According to r2SCAN+rVV10 with HSE06 band edges, interstitial Ge in SnGeS3 [P21/c] (remark: further charges may be stable) has a trap level Et − Ev (+2/0) of 1.21 eV and a trap depth Ec − Et (+2/0) of 0.95 eV.
At the r2SCAN+rVV10 level, a neutral Te-site vacancy (V(Te)) in manganese bismuth telluride [R-3m, rhombohedral] (Wyckoff position 6c at (0, 0, 0.13), Te-rich limit) shows a formation energy before geometry optimization of 1.94 eV and a change in total magnetic moment of 0.0 μB.